GGA-PBEsol run on AuBi4Pd2 (R-3m), at p = 2 GPa finished: theoretical band gap = 0.00 eV
HSEsol run on HfSc2Zn3 (P4/mmm) finished: lowest zone-centre optic mode frequency (negative when imaginary) = 91.02 cm⁻¹
BLYP run on IrPb4Rh (P4/mmm) finished: cell volume per atom = 27.0 Å^3/atom
EAM (force field) run on PdPt5Ta4 (P4/mmm), under uniaxial strain of +4.5% in the [100] direction, other dimensions fixed finished: strain energy Es = 27.57 meV/atom, axial stress under uniaxial loading (tensile positive) = 10.56 GPa
HSE06 run on Ir3NbV2 (P4/mmm) (remark: without LO-TO splitting) finished: highest phonon wavenumber at q = 0 (without LO–TO splitting) = 315 cm⁻¹
r²SCAN run on GaO4ScZn (R3m), (0001) in-plane biaxial strain of -1.2% finished: strain energy Es = 3.522 meV/atom, mean in-plane stress σ∥ (positive = tensile) = -4.028 GPa
r²SCAN run on V2Ga3 (P-1) finished: density of electronic states g(E) within roughly 0.2 eV on either side of the Fermi level = 0.372 states/eV per atom
GGA-PBEsol run on iron monotelluride (FeTe) (Cmcm) finished: magnetization M = 0.00 μB per atom
DD-PBE0 run on AlMg2N4Sb (Pmn21) finished: theoretical band gap = 3.39 eV
PET-OMat-S (machine-learned potential) run on Ag2NaSe2Tl (P-3m1) finished: ΔHf = -0.42 eV/atom
HSE06+D3 run on Ga2InSe2Te (P3m1), (0001) in-plane biaxial strain of +2% finished: theoretical min. direct gap = 0.606 eV, strain energy Es = 6.199 meV/atom, mean in-plane stress σ∥ (positive = tensile) = 1.772 GPa
PBEsol+SOC run on H6MnNaRb2 (P-3m1) finished: maximum local spin moment = 2.067 μB, maximum magnitude of the site-projected orbital moment = 0.031 μB
GGA-PBEsol run on AuBr6Ta (R-3) finished: theoretical band gap = 0.74 eV
N12 run on Ga2In2SeTe3 (R3m), (0001) in-plane biaxial strain of -3.6% finished: theoretical band gap = 0.00 eV
GGA-PBEsol run on rock-salt ScN (Fm-3m), +1% biaxial strain in the (001) plane, other dimensions held finished: lowest zone-centre optic mode frequency (negative when imaginary) = 271.9 cm⁻¹
rSCAN run on IrPtNi3Al5 (P4mm), +2.4% biaxial strain in the (001) plane finished: density of electronic states g(E) within roughly 0.2 eV on either side of the Fermi level = 0.344 states/eV per atom